{"compound": "tetragonal YNi₂Ge₂", "space_group": "I4/mmm", "method": "HSE06", "remark": "not checked against measurements; this method has a lower state, which isn't used", "S_F, summed over both spins [Å⁻²]": 28.0, "⟨v_F⟩ [×10⁵ m/s]": 7.37, "DOS at E_F [states/(eV atom)]": 0.445}
{"compound": "hexagonal close-packed Pb", "method": "LAK", "remark": "not checked against measurements; the lattice has imaginary phonons at 295 K in one or more functionals", "S_F, summed over both spins [Å⁻²]": 35.3, "⟨v_F⟩ [×10⁵ m/s]": 13.5, "DOS at E_F [states/(eV atom)]": 0.530}
{"compound": "Li2AuIn", "space_group": "F-43m", "method": "PBEsol", "remark": "not checked against measurements", "S_F, summed over both spins [Å⁻²]": 31.6, "⟨v_F⟩ [×10⁵ m/s]": 11.1, "DOS at E_F [states/(eV atom)]": 0.304}
{"compound": "Ta3AlC2", "space_group": "P63/mmc", "method": "LAK", "remark": "not checked against measurements", "S_F, summed over both spins [Å⁻²]": 3.48, "⟨v_F⟩ [×10⁵ m/s]": 5.02, "DOS at E_F [states/(eV atom)]": 0.0583}